DFT results

1. Zr4Al3 (P6/mmm, #191), Zr excess of 0.2 at.%: PBEsol + dilute-defect thermodynamics (remark: the same calculation in r2SCAN missed its lab check on diffusion in compounds; a lower path may exist) effective activation energy at 300 °C of diffusion by the Zr vacancy, formation plus migration (in the basal plane) 5.66 eV, effective activation energy at 300 °C of diffusion by the Al interstitial, formation plus migration (in the basal plane) 5.13 eV, effective activation energy at 300 °C of diffusion by the Zr interstitial, formation plus migration (in the basal plane) 4.33 eV